First-principles data

Formula & Space group & Case & Functional & Remark & Work function [eV] \\
\hline
HfCoAl & P-62m & (10-10) surface, 17.7 Å film & DFT-PBEsol & - & 4.05 \\
Sr₄Cu₂Al₃ & C2/m & (010) face, film thickness 8.0 Å & DFT-PBEsol & - & 2.60 \\
VMo₂ & Cmcm & (010) face, film thickness 6.5 Å & vdW-DF2 & - & 4.87 \\
Ti₅Ru₆Sb & Immm & (001) face, film thickness 13.0 Å & DFT-HSE06 & - & 4.66 \\
MgScNi & Cmcm & (001) face, film thickness 5.7 Å & HSEsol & - & 3.71 \\
Nb₃Pd & - & slab model of the (010) surface, ~9 Å thick ({110} of the parent cubic lattice) & DFT-r2SCAN & - & 4.39 \\
RhCu₅ & Cmmm & (100) face, film thickness 5.5 Å & HISS & - & 4.67 \\
HfTa₄Si₃ & I4/mcm & (100) face, film thickness 10.0 Å & DFT-PBEsol & - & 4.62 \\
Ti3VFe4 & P4/mmm & (110) surface, 8.2 Å film & DFT-PBEsol & - & 4.58 \\
NpO₂F₂ & R3̄m & 2D form, 1-layer slab & rev-vdW-DF2 & doubtful & 7.30 \\
La₂AgSi & - & slab model of the (010) surface, thickness t ≈ 9 Å (ordered-cell indices) & DFT-PBEsol & - & 2.96 \\
Pd₄Au₄Bi & I4/mmm & (110) face, film thickness 12.3 Å & r²SCAN+SOC & - & 5.08 \\